Simulation summary

- trigonal TaW2MoP4 [P3m1], Bi-for-W substitution (Bi_{W}) (site 1 of 2), 1 of 8 replaced: PET-MAD-S 1.6 (machine-learned potential) substitution energy 4.71 eV
- trigonal RuNiCu9Al [P3m1]: DFT-PBEsol density of states within about 0.4 eV of the Fermi level 0.613 states/eV per atom
- dittmarite-type KH2CoPO5, As-for-P substitution (As_{P}), 1 of 4 replaced: DFT-HSE06 substitution energy 4.04 eV
- hexagonal CrRh5 [P-62m], (10-10) surface, 8.0 Å thick film: r2SCAN+rVV10 work function 4.54 eV
- orthorhombic Lu5Ga3O [Fmmm], neutral vacancy on the Ga sublattice (V_{Ga}) (9-fold site), supercell size: 36 atoms, reference: pure elements: SevenNet-0 (machine-learned potential) formation energy 1.60 eV
- tetragonal LaNiFeAl2 [P4/nmm]: SevenNet-l3i5 (machine-learned potential) volume 17.4 Å³/atom
- cubic perovskite barium zirconate, Ca-for-Ba substitution (Ca_{Ba}), 1 of 7 replaced: DFT-PBEsol substitution energy 0.72 eV
- Ga7As4Sb3 [Cm], neutral Sb vacancy (site 3 of 3), 28-atom cell, from the pure elements: r2SCAN-L (remark: doubtful: it includes the strain energy of another functional's geometry) formation energy 2.77 eV
- Cd5STe3Se [Pm]: DFT-r2SCAN calculated band gap 0.67 eV
- trigonal NbMo3Al2C2 [P3m1]: DFT-PBEsol density of states within about 0.4 eV of the Fermi level 0.513 states/eV per atom
- monoclinic lithium orthoantimonate [P2/c], (110) surface, 7.6 Å thick film: DFT-PBEsol surface energy 1.57 J/m2
- cubic MoCo2Al [Fm-3m]: DFT-PBEsol density of states within about 0.2 eV of the Fermi level 1.182 states/eV per atom, mean Fermi velocity 2.050 10⁵ m/s, spin polarisation near the Fermi level 1.29 %, shear modulus (Hill average) 76.75 GPa, Young's modulus (Hill average) 206.0 GPa, elastic constant C11 262.5 GPa
- tetragonal Sc3Pd2 [P4/mmm], (101) surface, 12.8 Å thick film: DFT-r2SCAN work function 3.77 eV
- tetragonal BaRu2AsP [I4mm], neutral P self-interstitial (P_{i}), supercell size: 25 atoms: HSE12s density of states within about 0.4 eV of the Fermi level 0.260 states/eV per atom
- perovskite zinc metagermanate [Pnma], Cd-for-Zn substitution (Cd_{Zn}), 1 of 8 replaced: DFT-r2SCAN calculated widest gap near the Fermi level 2.594 eV, calculated gap between filled and empty levels 2.594 eV
- triclinic Ta2NbMo3Co15Pt3 [P1]: PET-OMat-S (machine-learned potential) shear modulus (Hill average) 118.5 GPa, Young's modulus (Hill average) 303.4 GPa, highest zone-centre vibration of the computed cell 279.3 cm⁻¹, energy of mixing from TaMoCo5Pt and NbMoCo5Pt in the P1 structure 0.169 meV/atom, Poisson's ratio (Hill average) 0.280, longitudinal speed of sound in a polycrystal 5.625 km/s
- BaPdP [I41md]: DFT-PBEsol density of states within about 0.2 eV of the Fermi level 0.586 states/eV per atom
- TaTe4Cl [C2/c]: r2SCAN+D3(BJ) hole mass (harmonic mean over directions) 0.598 m_e
- ordered W0.5Mo0.5Te0.5SSe0.5, two-dimensional (2D) nanosheet: DFT-PBEsol (remark: doubtful) ionization potential 5.98 eV
- tetragonal Cu8Se [I4/mmm], (100) surface, 7.8 Å thick film: DFT-HSE06 (remark: doubtful: the cells may differ in a second way, such as a distortion that only some of them made, so their differences needn't come from the stated change) work function 4.93 eV
- BaMg2AgGe [I4mm], Si substituting for Ge, 1 in 5: PET-OMat-S (machine-learned potential) substitution energy 0.43 eV
- monoclinic W5Mo7 [P2/m]: DFT-HSE06 density of states within about 0.4 eV of the Fermi level 0.407 states/eV per atom
- V2Pd3 [I4/mmm], (110) surface, 7.6 Å film: DFT-r2SCAN (remark: doubtful) spin polarisation near the Fermi level -1.06 %, largest spin moment on one atom 2.217 μB
- tetragonal Hf4Ta3MoNb4 [I4mm]: PET-OMat-S (machine-learned potential) volume 19.4 Å³/atom
- Pb4Cd3S7 [Cm], neutral H interstitial, 42-atom cell: DFT-HSE06 calculated gap between filled and empty levels 0.000 eV
- orthorhombic FeRuZn6 [Cmcm]: DFT-PBEsol (remark: not the ground state) magnetic moment 0.24 μB/atom
- monoclinic Sc5GaN6 [C2/m], neutral vacancy on the N sublattice (V_{N}) (site 2 of 2), supercell size: 36 atoms: DFT-HSE06 calculated widest gap near the Fermi level 0.711 eV, calculated gap between filled and empty levels 0.000 eV
- rhombohedral ordered Mg1.5Cd0.5Pt3Si [R3m]: DFT-PBEsol volume 16.0 Å³/atom
- Zr3WN6 [Cmc21], neutral Zr vacancy (site 1 of 2), 40-atom cell: DFT-r2SCAN largest spin moment on one atom 0.604 μB
- orthorhombic ordered Mg0.25Cd0.75Se0.5Te0.5 [Cmm2], Bi-for-Te substitution (Bi_{Te}), 1 of 8 replaced: DFT-r2SCAN calculated widest gap near the Fermi level 0.297 eV, calculated gap between filled and empty levels 0.287 eV
- UPb2TeO8 [P21/c], neutral Pb vacancy, 24-atom cell: DFT-HSE06 calculated widest gap near the Fermi level 1.705 eV, calculated gap between filled and empty levels 1.705 eV
- TaRhCuGa [F-43m], neutral Cu vacancy, 32-atom cell: DFT-HSE06 calculated widest gap near the Fermi level 0.399 eV, calculated gap between filled and empty levels 0.000 eV